DFT results

Compound & Space group & Theory & Result & expt. \\
\hline
SrNb8O14 & Pbam & r²SCAN & density 6.19 g/cm³; energy above competing phases -29 meV/atom; cohesive energy 6.81 eV/atom & - \\
TiSi2O6 & C2/c & r²SCAN & density 3.17 g/cm³; energy above competing phases 24 meV/atom; cohesive energy 6.55 eV/atom & - \\
Ti6PtAu & Pm-3 & r²SCAN & density 8.71 g/cm³; energy above competing phases 2 meV/atom; cohesive energy 5.19 eV/atom; states at Fermi level 0.74 per eV per atom & - \\
D022 hafnium trialuminide & - & r²SCAN & density 6.33 g/cm³; cohesive energy 4.71 eV/atom; states at Fermi level 0.289 per eV per atom & - \\
NiRu5 & P-62m & r²SCAN & density 11.98 g/cm³; energy above competing phases 54 meV/atom; cohesive energy 5.96 eV/atom; states at Fermi level 0.86 per eV per atom & - \\
Ni7Si3 & C2/m & r²SCAN & density 7.76 g/cm³; energy above competing phases 32 meV/atom; cohesive energy 5.12 eV/atom; states at Fermi level 0.52 per eV per atom & - \\
ZrGeTe4 & Cmc21 & r²SCAN+rVV10 & density 6.23 g/cm³; energy above competing phases -25 meV/atom; cohesive energy 3.94 eV/atom & - \\
Cu2Sb-type MnAlGe & P4/nmm & r²SCAN & density 5.77 g/cm³; energy above competing phases 19 meV/atom; cohesive energy 3.76 eV/atom; states at Fermi level 0.31 per eV per atom & density 5.65 g/cm³ (tetragonal) \\